First-principles data

| crystal | space group | theory | remark | ΔH_f [eV/atom] | experimental value |
|---|---|---|---|---|---|
| Ti2MnIn | P4/mmm | PBEsol | - | -0.3 | - |
| Ta3MoSe8 | Imm2 | r2SCAN+rVV10 | doubtful: it includes the strain energy of another functional's geometry | -0.9 | - |
| YAu4Mg2 | I4/mmm | r2SCAN | - | -0.7 | - |
| Ta4Pd | Fmmm | MACE-MPA-0 (machine-learned potential) | - | -0.1 | - |
| Be2Pb2SSe3 | P3m1 | HSE06 | - | -0.6 | - |
| Ti2VCr2N5 | R3m | r2SCAN | doubtful: it includes the strain energy of another functional's geometry | -1.3 | - |
| AsTaO4 | Cmc21 | PBEsol | - | -2.1 | - |
| Po2As2Se | R-3m | r2SCAN+D3(BJ) | - | 0.0 | - |
| AgBiS | P1 | PET-OMat-S (machine-learned potential) | - | 0.0 | - |
| BaSiF6 | R-3 | r2SCAN | - | -3.8 | BaSiF6 (R-3m): formation enthalpy = -2894 kJ/mol, or -3.749 eV/atom (298 K) |
| HgInGa4Te8 | P-42m | BEEF-vdW | - | -0.3 | - |
| AgAuGa2Se8 | P-1 | r2SCAN+SOC | doubtful: it includes the strain energy of another functional's geometry | -0.2 | - |
| Ta2Cu3 | I4/mmm | PET-OMat-S (machine-learned potential) | - | 0.1 | - |
| PtZn2Ge | P63/mmc | PBEsol | - | -0.3 | - |
| NaTiHfTe4 | Cm | HSE06 | doubtful: it includes the strain energy of another functional's geometry | -0.9 | - |
| AgInSe2 | R-3m | PBEsol | - | -0.3 | AgInSe2 (I-42d): formation enthalpy = -241.8 kJ/mol |
| BaGaBO4 | Pnma | revTPSS | doubtful: it includes the strain energy of another functional's geometry | -2.4 | - |
| Pb8Te3SeH8 | C2/m | AM05 | doubtful: it includes the strain energy of another functional's geometry | 0.1 | - |
| GeO2 | C2/m | RPA@r2SCAN | - | -1.8 | GeO2 (phase not stated): formation enthalpy = -128.6 kcal/mol (298 K) |
| Lu2S2Te | P-3m1 | r2SCAN | - | -2.0 | - |
| Mn2Au3Al | P4mm | optB88-vdW | doubtful: it includes the strain energy of another functional's geometry | -0.1 | - |
| CsRbI2O6 | Pm | LDA | doubtful: it includes the strain energy of another functional's geometry | -1.3 | - |
| Hf5In3 | Cmmm | LDA | doubtful: it includes the strain energy of another functional's geometry | -0.2 | - |
| Li2ZnSiTe4 | I-4 | PET-OMat-S+D3(BJ) (machine-learned potential) | - | -0.5 | - |